Computed values

HSE gives Mn3Co2PtCu2 (No. 42) (remark: doubtful: it includes the strain energy of another functional's geometry) a formation energy of 0.0 eV/atom.
GGA-PBEsol gives Cu2InBSe4 (No. 40) (remark: doubtful: it relaxed to a cell whose proportions differ from the given one's by over 8%) a formation energy of -0.2 eV/atom.
PET-OMat-S (machine-learned potential) predicts that Ba2ZnCd (No. 44) has a formation energy of -0.2 eV/atom.
OFR2 predicts that La2CAt2 (No. 164) (remark: doubtful: it includes the strain energy of another functional's geometry) has a formation energy of -1.1 eV/atom.